Calculated properties

According to DFT (PBEsol), a (110)-oriented film of AlZnAuSc (around 9 angstroms thick, outermost zinc swapped out for cadmium) has a computed Eg of 0.00 eV. At the r2SCAN meta-GGA level, SnPb3Se4 [No. 31] shows an a-axis length of 12.30 Å, a cell length b of 6.175 Å and a c-axis length of 6.186 Å. According to DFT-LDA, a neutral Zn vacancy (5-fold site) in Ca2Zn3Ga4Al [P-4m2] (40-atom cell, from the pure elements) (remark: doubtful: it includes the strain energy of another functional's geometry) has an energy of formation of 1.12 eV. At the r2SCAN meta-GGA level, the InLuO3 (001) surface [No. 62] (d_slab = 10.8 Å) shows an IP of 6.05 eV. At the DFT (PBEsol) level, the (0001) surface plane of cobalt (Co) [No. 191] (d_slab = 8.8 Å) shows a surface energy γ of 3.15 J/m². Measurements on Co (Fm-3m) find a mean surface energy of 2.282 J/m² (high temperature, near melting point). According to HSEsol, the NiCo3Ru2 (11-20) surface [No. 156] (d_slab = 5.2 Å) has a largest single-site spin moment (m_max) of 2.134 Bohr magnetons. At the RPA@r2SCAN level, Pb2SiGeO6 [No. 225] shows a heat of formation of -1.77 eV per atom. According to r2SCAN meta-GGA, the HfSrP2 (11-20) surface [No. 160] (d_slab = 5.7 Å) has a surface energy γ of 1.19 J/m². At the rev-vdW-DF2 level, Al2Mg2Se5 [No. 164] shows a computed minimum direct band gap of 1.141 eV. At the MACE-MPA-0 (machine-learned potential) level, the neutral B_{i} defect in RuTiK2O6 [No. 225] (40-atom cell, μi = μi(pure element)) shows an energy of formation of -3.68 eV. At the SCAN+rVV10 level, the TiRb2Br4I2 (001) surface [No. 12] (d_slab = 12.4 Å) shows a CBM depth below vacuum of 4.57 eV. At the HSE06 hybrid DFT level, the Ag4BaAs2 (001) surface [No. 136] (d_slab = 4.3 Å) shows a computed minimum direct band gap of 1.599 eV. At the SCAN+rVV10 level, the NiPd3 (0001) surface [No. 194] (d_slab = 8.8 Å) (remark: doubtful: it includes the strain energy of another functional's geometry) shows a surface energy γ of 1.46 J/m². At the DFT-LDA level, Cs2InCrCl6 [Fm-3m] (remark: not the ground state; doubtful: it includes the strain energy of another functional's geometry) shows a heat of formation of -1.65 eV per atom. According to HSE06 hybrid DFT, the Nb_{Mo} defect in a sheet of molybdenum ditelluride (MoTe2) (1 of 12 replaced) (remark: doubtful: it includes the strain energy of another functional's geometry) has a ΔE_sub of -0.51 eV. At the DFT (PBEsol) level, Pb2SnTeO4Br2 [No. 38] shows a polycrystalline transverse sound velocity of 1.822 km s⁻¹ and a Debye characteristic temperature from elastic data of 224.3 K. At the DFT (PBEsol) level, the Ge_{S} defect in tin disulfide (SnS2) [No. 141] (1 of 16 replaced) (remark: doubtful) shows a ΔE_sub of 2.36 eV. According to DFT (PBEsol), the SnAu3Pd4 (100) surface [No. 139] (d_slab = 10.4 Å) has a work function Φ of 4.95 eV. According to r2SCAN meta-GGA, a two-dimensional crystal of WZrPdSe6 has a N(E) within ~0.4 eV of EF of 0.248 states/eV per atom. According to HSE06 hybrid DFT, PbCa3Ge2O8 [No. 5] has a computed Eg of 4.24 eV. According to SevenNet-0 (machine-learned potential), Co2Mo4Nb5Ti [No. 107] has a highest phonon frequency at q = 0 for the cell used in the calculation of 213.1 cm-1 and a mixing energy relative to Ti3Mo2Co and Nb3Mo2Co in the P4/mmm structure of -0.701 meV atom⁻¹. At the r2SCAN+rVV10 level, the neutral V_{O} defect (site 1 of 3) in ferrous sulfate (FeSO4) [No. 31] (24-atom simulation cell) (remark: not the ground state) shows a computed electronic gap between occupied and empty levels of 1.107 eV. According to HSE06+D3(BJ), the Mn_{Sb} defect (site 1 of 3) in SbTe [No. 164] (1 of 18 replaced) (remark: doubtful) has a ΔE_sub of -1.35 eV. At the r2SCAN meta-GGA level, the AgAuHf (100) surface [No. 129] (d_slab = 8.6 Å) shows a surface energy γ of 1.69 J/m².